Calculated properties

| formula | symmetry | case | theory | remark | calculated smallest direct gap [eV] |
|---|---|---|---|---|---|
| (010)-oriented Al6As4SbP surface | Cm | t_film = 6.1 Å | DFT (LDA) | doubtful: the gap is so narrow that the bands may be crossed or inverted | 0.115 |
| Ga2Se3 | - | film with its surfaces parallel to the (010) planes, roughly 12 Å in thickness, outermost Se sites occupied by Te | DFT-PBEsol | - | 1.302 |